Computed values

* Be4C3Si (I-4m2): r2SCAN meta-GGA bulk elastic modulus 206 GPa
* Be2Sn2As3P (C2): r2SCAN+rVV10 bulk elastic modulus 73 GPa
* Ni3Pd2Cu3 (R-3m): r2SCAN meta-GGA bulk elastic modulus 185 GPa
* AcO3Rh (Pm-3m): r2SCAN meta-GGA bulk elastic modulus 195 GPa
* AgCu4Pd3 (Im-3m): r2SCAN meta-GGA bulk elastic modulus 164 GPa
* Fe2O3 (P-31c): r2SCAN+U bulk elastic modulus 171 GPa [experiment: Fe2O3 (hematite, R-3c): bulk modulus = 199 GPa (isothermal, pressure derivative assumed 4, powder XRD)]
* BrTe2 (C2/m): r2SCAN+rVV10 bulk elastic modulus 20 GPa
* ZnBe3O4 (I-42m): r2SCAN meta-GGA bulk elastic modulus 202 GPa